r2SCAN gives ZnGaBr3 in P21/c a theoretical density of 3.83 g/cc, a formation energy with respect to competing phases of 57 meV atom⁻¹ and a cohesive energy of the solid of 2.49 eV atom⁻¹.

PBEsol predicts that Zr4Pt13Au3 in P-3m1 has a theoretical density of 18.03 g/cc and a DOS at EF of 0.13 per eV per atom.

r2SCAN predicts that Sc4Pb3 in I-43d has a theoretical density of 7.66 g/cc, a formation energy with respect to competing phases of -2 meV atom⁻¹, a cohesive energy of the solid of 4.09 eV atom⁻¹ and a DOS at EF of 0.18 per eV per atom.

r2SCAN gives Ni2AlSi in P63/mmc a theoretical density of 5.97 g/cc, a formation energy with respect to competing phases of -6 meV atom⁻¹, a cohesive energy of the solid of 4.98 eV atom⁻¹ and a DOS at EF of 0.27 per eV per atom.

r2SCAN predicts that PtCu8 in P-1 has a theoretical density of 10.86 g/cc, a formation energy with respect to competing phases of 13 meV atom⁻¹, a cohesive energy of the solid of 4.16 eV atom⁻¹ and a DOS at EF of 0.31 per eV per atom.

r2SCAN predicts that SrSc2Hf2N5 in C2/m has a theoretical density of 7.98 g/cc, a formation energy with respect to competing phases of 93 meV atom⁻¹, a cohesive energy of the solid of 6.52 eV atom⁻¹ and a DOS at EF of 0.15 per eV per atom.

r2SCAN gives Ca3AsTe in I4/mmm a theoretical density of 3.65 g/cc, a formation energy with respect to competing phases of 64 meV atom⁻¹, a cohesive energy of the solid of 3.68 eV atom⁻¹ and a DOS at EF of 0.09 per eV per atom.

r2SCAN+rVV10 gives Sc2Te3 in P21/m a theoretical density of 5.23 g/cc, a formation energy with respect to competing phases of 28 meV atom⁻¹ and a cohesive energy of the solid of 4.60 eV atom⁻¹. In experiments on Sc2Te3 (hexagonal), the density is 5.29 g/cm³ (298 K). In experiments on Sc2Te3 (phase not stated), the cohesive energy is 4.38 eV per atom (heats of formation).

r2SCAN gives Ta3W4C3 in P4/nmm a theoretical density of 16.68 g/cc, a formation energy with respect to competing phases of 6 meV atom⁻¹, a cohesive energy of the solid of 8.27 eV atom⁻¹ and a DOS at EF of 0.32 per eV per atom.

r2SCAN+rVV10 predicts that Cu3Ag17 in P1 has a theoretical density of 10.40 g/cc, a formation energy with respect to competing phases of 55 meV atom⁻¹, a cohesive energy of the solid of 3.26 eV atom⁻¹ and a DOS at EF of 0.25 per eV per atom.

r2SCAN gives CsK3LaBi3S8 in R32 a theoretical density of 4.51 g/cc, a formation energy with respect to competing phases of 21 meV atom⁻¹ and a cohesive energy of the solid of 3.57 eV atom⁻¹.

r2SCAN gives Nb2N3 in P-4m2 a theoretical density of 7.36 g/cc, a formation energy with respect to competing phases of 26 meV atom⁻¹, a cohesive energy of the solid of 6.56 eV atom⁻¹ and a DOS at EF of 0.23 per eV per atom.